Simulation summary

Calculations on an F atom (in CF2; bonded to C; one of 2 alike) of reacted CF3 (split into CF2 (on Ta) and F (on Ta)) on TaN(100) (cubic, clean, distorted) (surface coverage 0.65 nm⁻²) with r²SCAN on r²SCAN+rVV10 geometries (remark: the thin slab distorts; the surface is metastable, as it has a lower form; other products may be lower) yield a Q_Bader of F (ground state) of -0.69 e, an atoms-in-molecules (AIM) charge on F with the core vacancy present and its charge counted of 0.01 e and a gain in QTAIM electron population of the adsorbate due to the core hole (exaggerates the charge transfer) of 0.60.